Pd-Au-Sn compound Pd3Au3Sn2 [Pmm2, No. 25], P = 8 GPa by r2SCAN → cell length a 4.637 Å, lattice parameter b 5.830 Å, length of lattice vector c 4.903 Å, theoretical density 14.38 g/cc, mean nearest-neighbor separation 2.800 Å, minimum distance from Au to its nearest neighbors 2.781 Å
Ba2ZrNbO6 (barium zirconium niobium oxide) [P4/mmm, No. 123] by MACE-MPA-0 (machine-learned potential) → K0 149 GPa